DFT results

Formula, Space group, Case, Method, Remark, Result
orthorhombic FePt2Pd, "Pmmm, orthorhombic", same cell size and shape as FePt2Ni, DFT (PBEsol), -, magnetization M 0.86 Bohr magnetons per atom
cubic Mo2ZnO4, "Fd-3m, cubic", -0.75% [110] uniaxial strain, WC, -, "near-Fermi-level density of states (DOS, window half-width ≈ 0.4 eV) 0.507 states/eV per atom"
Pt3Cu3Al2, Pmmm, -, PET-OMat-S (machine-learned potential), -, E_form -0.59 eV per atom
tetragonal KLiSn4Cl10, "I422, tetragonal", -, HSE06@PBE, -, calculated E_g^dir 3.749 eV
tetragonal VRh8, "I4/mmm, tetragonal", -, r2SCAN meta-GGA, -, E_form -0.19 eV per atom
TiZnBi, I4/mmm, -, r2SCAN-L, -, E_form -0.17 eV per atom
triclinic Y2SnTe4, "P-1, triclinic", C2/m-ordered, PET-OMAD-S (machine-learned potential), -, volume 34.2 Å3/atom
orthorhombic Au3PSe4, "Pmn2_1, orthorhombic", -, r2SCAN meta-GGA, without LO-TO splitting, maximum zone-center phonon frequency (no LO-TO splitting) 391 cm-1
orthorhombic Na2SeO4, "Cmcm, orthorhombic", -, DFT (PBEsol), -, effective mass of electrons 0.55 m0
triclinic C8H26Al2N4, "P-1, triclinic", P = 3 GPa, rVV10, -, hole effective mass (harmonic mean over directions) 2.941 m0
monoclinic PdPt5, "C2/m, monoclinic", "-2.25% uniaxial deformation along [010], cell otherwise fixed", CHGNet 0.3.0 (machine-learned potential), -, E_strained − E_unstrained 7.573 meV per atom; uniaxial tensile stress (negative in compression) -6.994 GPa
GaAlBAs3, Cm, -, MS0, doubtful, effective mass of electrons 0.29 m0